{"formula": "gas-phase dissociative electron attachment e⁻ + AsH2Ph → AsH2⁻ + Ph", "xc": "PBE0-D3(BJ)//ωB97X-D3(BJ)", "remark": "not checked against measurements", "thermochemical threshold energy at 0 K [eV]": 1.88}
{"formula": "SiCl2CH3* → CH3* + SiCl2* on Ir(111)", "xc": "RPBE//rev-vdW-DF2", "remark": "not checked against measurements", "reaction energy (each species adsorbed separately) [eV]": -0.10}
{"formula": "neutral Pd atom interacting with a neutral Cs atom in vacuum", "case": "Cs → Pd (at rest), vs. E_lab, classical scattering on the repulsive part of V(r), lowest state found", "xc": "scalar-relativistic r²SCAN", "remark": "not checked against measurements", "nuclear stopping cross section (at 225 eV) [eV Å²]": 589, "nuclear stopping cross section (at 675 eV) [eV Å²]": 1180, "nuclear stopping cross section (at 2249 eV) [eV Å²]": 2260, "nuclear stopping cross section (at 6747 eV) [eV Å²]": 3660}
{"formula": "underdense amorphous InGaZnO4 of density 4.75 g/cm³", "case": "O atom (bonded to 1 In, 2 Ga and 1 Zn; to 1 In and 2 Ga without the defect; 3.90 Å from the defect) at an O vacancy (charge +2; the missing O was bonded to 2 In and 1 Zn; nearest metals In at 2.2 Å, Zn at 2.3 Å, In at 2.4 Å, Ga at 3.2 Å and In at 3.5 Å)", "xc": "HSE06 on r²SCAN geometries", "remark": "such values missed their lab check; a learned potential made the glass; includes a lasting rearrangement of the glass", "quadrupole coupling C_Q of ¹⁷O [MHz]": 4.85}
{"formula": "W(110) (clean surface)", "case": "reaction C6H18NSi2* + H2O → SiMe3(NHSiMe3) + OH* at a full inhibitor layer of hexamethyldisilazane (bound by SiMe3(NHSiMe3) → Si2C6H18N* + ½ H2; 2.0 per nm²), lateral cell area: 1.48 nm²", "xc": "r²SCAN+rVV10", "remark": "some of the layer's molecules broke further as it was packed", "Bader charge of the reacting C atom at the transition state [e]": -1.26, "Bader charge of the reacting N atom at the transition state [e]": -2.01, "Bader charge of the reacting O atom at the transition state [e]": -1.23, "Bader charge of the reacting H atom at the transition state [e]": 0.54}
{"formula": "amorphous indium gallium oxide with an atomic In:Ga ratio of 1:1", "case": "O atom (bonded to 2 In; 3.81 Å from the defect) at an O vacancy (charge 0; the missing O was bonded to 3 In; nearest metals In at 1.8 Å, In at 2.0 Å, In at 2.0 Å, Ga at 3.2 Å and In at 3.6 Å)", "xc": "r2SCAN meta-GGA", "remark": "not checked against measurements; a learned potential made the glass; with the core hole its sign may differ", "initial-state O 1s binding-energy shift (relative to its element's mean in the defect-free film) [eV]": -1.04, "initial-state O 1s binding-energy shift (relative to the same atom without the defect) [eV]": 0.06}
{"formula": "hexagonal Ru2Sc", "sg": "P63/mmc, No. 194", "case": "r2SCAN-relaxed structure", "xc": "HSE06 + Boltzmann transport with a constant mean free path", "remark": "not checked against measurements", "transverse orbital magnetoresistance Δρ/ρ (averaged over three axes, with field times mean free path at 100 T nm) [%]": 2.3, "transverse orbital magnetoresistance Δρ/ρ (averaged over three axes, with field times mean free path at 1000 T nm) [%]": 56, "longitudinal orbital magnetoresistance Δρ/ρ (averaged over three axes, with field times mean free path at 100 T nm) [%]": 1.0, "longitudinal orbital magnetoresistance Δρ/ρ (averaged over three axes, with field times mean free path at 1000 T nm) [%]": 18}
{"formula": "cubic Rh", "sg": "Fm-3m, No. 225", "case": "free-standing (111) nanofilm (thickness 1.1 nm), slab of 5 atomic layers, ordered N adlayer (8 atoms/nm²) on the top surface", "xc": "PBEsol on rescaled r²SCAN geometries", "remark": "this method missed its lab check on elements' work functions", "work function (mean of the top and bottom faces) [eV]": 5.66}
{"formula": "gas-phase abstraction Co(tmeda)Cl2 + H → Co(CH3N(CH2)CH2CH2N(CH3)CH3)Cl2 + H2", "case": "tmeda: tetramethylethylenediamine", "xc": "transition-state theory with Eckart tunneling on ωB97M-V//ωB97X-D3(BJ)", "remark": "not checked against measurements; spin-contaminated", "log10 of the reaction probability per collision (100 °C, high-pressure limit)": -12.4, "log10 of the reaction probability per collision (200 °C, high-pressure limit)": -10.7, "log10 of the reaction probability per collision (300 °C, high-pressure limit)": -9.5, "log10 of the reaction probability per collision (400 °C, high-pressure limit)": -8.6}
{"formula": "amorphous In2O3", "case": "O atom (bonded to 4 In; 3.00 Å from the defect) at an O vacancy (charge 0; the missing O was bonded to 3 In; nearest metals In at 1.5 Å, In at 1.8 Å, In at 3.0 Å, In at 3.6 Å and In at 3.7 Å)", "xc": "r2SCAN meta-GGA", "remark": "not checked against measurements; a learned potential made the glass; with the core hole its sign may differ", "initial-state O 1s binding-energy shift (relative to its element's mean in the defect-free film) [eV]": -0.06, "initial-state O 1s binding-energy shift (relative to the same atom without the defect) [eV]": -0.02}
{"formula": "gas-phase dissociative electron attachment e⁻ + Co(EtCp)H → Co(EtCp) + H⁻", "xc": "ωB97M-V//ωB97X-D3(BJ)", "remark": "not checked against measurements", "thermochemical threshold energy at 0 K [eV]": 2.26}
{"formula": "reaction Ru(CH2C(CH)CH2)(cymene)* → Ru(cymene)* + CH2C(CH)CH2* on Ru(0001)", "case": "cymene: p-cymene", "xc": "harmonic transition-state theory on optB88-vdW//rev-vdW-DF2", "remark": "the same calculation in rev-vdW-DF2 missed its lab check on barriers", "log10 of the forward rate constant in s⁻¹ (200 °C)": 8.9, "log10 of the forward rate constant in s⁻¹ (300 °C)": 9.6, "log10 of the forward rate constant in s⁻¹ (400 °C)": 10.1, "log10 of the backward rate constant in s⁻¹ (300 °C, per site at unit coverages)": 10.1}
{"formula": "interface between fcc Cu(111) and hcp Ru(0001)", "case": "minimum-energy structure of 3 small models, bottom layer first, surface-cell ratio 13:12, strain ≤ 1.4%, close-packed rows misoriented by 16°, random exchange of about 50 at.% between the two interface planes", "xc": "RPBE", "remark": "the same calculation in r2SCAN missed its lab check; the mixing is imposed, and needn't be stable", "work of adhesion (between the lower Cu and the upper Ru, including the energy of unmixing) [J/m²]": 1.78}
{"formula": "cubic P3Pd", "sg": "Im-3, No. 204", "case": "r2SCAN-relaxed structure", "xc": "r²SCAN with spin–orbit coupling + Boltzmann transport with a constant mean free path", "remark": "not checked against measurements", "transverse orbital magnetoresistance Δρ/ρ (averaged over three axes, with field times mean free path at 100 T nm) [%]": 3.3, "transverse orbital magnetoresistance Δρ/ρ (averaged over three axes, with field times mean free path at 1000 T nm) [%]": 72, "longitudinal orbital magnetoresistance Δρ/ρ (averaged over three axes, with field times mean free path at 100 T nm) [%]": 1.8, "longitudinal orbital magnetoresistance Δρ/ρ (averaged over three axes, with field times mean free path at 1000 T nm) [%]": 30}
{"formula": "free-standing Hf0.5Zr0.5O2 slab (parent phase: polar orthorhombic Pca21, orientation: (011), cation layers: 8)", "case": "spontaneous polarization along c, Hf/Zr/Hf/Zr plane sequence, top and bottom surfaces each with 5 H2O added per 37 Å²", "xc": "r²SCAN+rVV10", "remark": "not checked against measurements; includes the effect of the field from its faces' net charge", "excess stress per face along the cell's 5.25 Å edge (positive if tensile) [N/m]": -1.48, "excess stress per face perpendicular to the cell's 5.25 Å edge (positive if tensile) [N/m]": -2.85, "magnitude of the shear excess stress per face along the cell's 5.25 Å edge [N/m]": 0.22}
{"formula": "Mo(110) (clean surface)", "case": "reaction [C4H9O3P]H* + HfCl4 → [C4H9O3P]HfCl3* + HCl at a full inhibitor layer of butylphosphonic acid (bound by BuPO3H2 → PC4H10O3* + ½ H2; 5.9 per nm²), 1.54 nm² supercell, gas pressure 10 Pa", "xc": "transition-state theory on optB88-vdW//r²SCAN+rVV10", "remark": "not checked against measurements; from a constrained structure, not a true saddle; the final products' energy is unknown; with estimated vibrations", "log10 of the net rate per site in s⁻¹, ignoring competing reactions (150 °C)": -50.2, "log10 of the net rate per site in s⁻¹, ignoring competing reactions (250 °C)": -40.6, "log10 of the net rate per site in s⁻¹, ignoring competing reactions (350 °C)": -34.1}
{"formula": "the reaction SiClCH2CHCH2* → CH2CHCH2* + SiCl* on Ni/Si-terminated NiSi(111)", "xc": "rev-vdW-DF2", "C-Si distance in the transition state (breaking bond) [Å]": 2.44, "magnitude of the transition state's imaginary frequency (rigid slab) [cm-1]": 190, "net Bader charge on the adsorbate in the transition state [e]": -0.51, "zero-point correction to the forward barrier [eV]": -0.04}
{"formula": "reaction 7 Al(C2H5)3(g) + TiF4(g) → Al3Ti(s) + 4 Al(C2H5)2F(g) + 13 C2H4(g) + 13/2 H2(g)", "xc": "rev-vdW-DF2", "remark": "this method missed its lab check, putting depositions too far uphill", "electronic reaction energy [eV]": 9.91, "reaction free energy with each gas at 1 bar (200 °C) [eV]": -1.49, "reaction free energy with each gas at 1 bar (300 °C) [eV]": -3.49, "reaction free energy with each gas at 1 bar (400 °C) [eV]": -5.47}
{"formula": "bare, unpassivated (10-10) AlN", "case": "surface Al atom (bonded to 3 N, and to F of the adsorbate; 0.1 Å above the adsorbate-free surface's top heavy atom) beside reacted CF2 (split into CF (on Al and N) and F (on Al)), adsorbed at an areal density of 1.08/nm²", "xc": "HSE06 ΔSCF on r²SCAN+rVV10 geometries", "remark": "its lab check passed, but had no case like this; its calibration, in a metal, may not carry over; other products may be lower", "core-level Al 2p3/2 binding energy (from the vacuum level of the adsorbate-free surface, calibrated to one measured line) [eV]": 78.32}
{"formula": "gas-phase dissociative ionization e⁻ + MoCl(OEt) → Mo(OEt)⁺ + Cl + 2 e⁻", "xc": "ωB97M-V//ωB97X-D3(BJ)", "remark": "not checked against measurements", "thermochemical threshold energy at 0 K [eV]": 11.37}
{"formula": "reaction Mo((CH3)3CN)2(N(CH3)2)2* → Mo(CH3C(CH2)(CH3)N)((CH3)3CN)(N(CH3)2)2* + H* on Mo/N-terminated β-Mo2N(001)", "xc": "optB88-vdW//rev-vdW-DF2", "remark": "this method puts whole depositions too far uphill", "reaction energy (each species adsorbed separately) [eV]": -0.13}
{"formula": "MgCl2(10-14)", "case": "top Mg atom (originally bonded to 5 Cl) carrying 1 CO, 1.56 nm² cell", "xc": "r²SCAN+rVV10", "Bader charge of the Mg atom [e]": 1.74, "total Bader charge of the ligands [e]": -0.02, "outward displacement of the Mg atom [Å]": 0.15, "length of the Mg atom's shortest bond to the surface [Å]": 2.41, "number of the Mg atom's remaining bonds to the surface": 5}
{"formula": "an isolated pair of neutral Be and Sr atoms", "case": "lowest electronic state found, relative to the separate atoms", "xc": "scalar-relativistic r²SCAN", "remark": "not checked against measurements", "interaction energy (2.4 Å apart) [eV]": 0.509, "interaction energy (2.6 Å apart) [eV]": 0.134, "interaction energy (2.8 Å apart) [eV]": 0.004, "interaction energy (3 Å apart) [eV]": -0.205}
{"formula": "C", "sg": "Fd-3m, No. 227", "case": "ordered alloy with N substituting for 1 of 16 C atoms, cell formula C15N, SG R3m, charge 0", "xc": "DFT (PBEsol)", "remark": "may be of another magnetic state", "mean lattice constant a (of the host's cell) [Å]": 3.573, "mean cell angle α (of the host's cell) [degrees]": 88.84, "mean cell angle β (of the host's cell) [degrees]": 91.16, "mean cell angle γ (of the host's cell) [degrees]": 91.16}